Calculated properties

ordered Mg<sub>0.5</sub>Cd<sub>0.5</sub>S<sub>0.5</sub>Se<sub>0.5</sub> (space group P3m1), biaxial ε<sub>∥</sub> = +3%, (0001) plane / DFT-PBEsol / static ε<sub>r</sub> 9
Fr<sub>2</sub>Cu<sub>2</sub>TiTe<sub>4</sub> (space group C222) / DFT-r2SCAN / static ε<sub>r</sub> 9